Computed values

When the (110) surface of Ni2Cu4Ga6Al3 (space group P4/mmm) (no spin) is calculated with r2SCAN meta-GGA, the specific surface energy is 1.16 J/m^2.
We ran r2SCAN+rVV10 on tetragonal InAsS4 (space group I-4) and found that its ΔE_f is -0.31 eV atom⁻¹.
We ran r2SCANh on orthorhombic TaHf2RbO7 (space group Pnma) and found that its net spin moment is 0.00 μB/atom.
When the (100) surface of SbAs3O6 (space group Pc) is calculated with r2SCAN meta-GGA, the specific surface energy is 0.45 J/m^2.
When trigonal Pb6SiO8 (space group P31c) is calculated with HSE06 hybrid DFT, the calculated smallest valence-to-conduction band separation at the same k-point is 3.59 eV.
We ran rev-vdW-DF2 on orthorhombic Ac2O2Te5 (space group Cmcm) and found that its volume per atom is 29.1 Å^3/atom.
When Tl2Ga4Te9 (space group P4/m) (temperature: 600, bands: hse06, doping: 19) is calculated with Boltzmann transport with scattering in proportion to the density of states (r2SCAN's bands fitted to HSE06's, with spin-orbit coupling), the thermoelectric power for 10¹⁹ electrons/cm³ at 600 K in the DOS scattering model is -206 μV/K and the S (p = 10¹⁹ cm⁻³, T = 600 K, 1/τ ∝ DOS) is 384 μV/K.
When tetragonal SnHo4Te3 (space group I4/mmm) is calculated with r2SCAN meta-GGA, the λ⟨ω²⟩ (r2SCAN) is 46 meV², the logarithmic average phonon frequency ω_log in r2SCAN is 10.0 meV and the B_c(0 K) is 0 mT.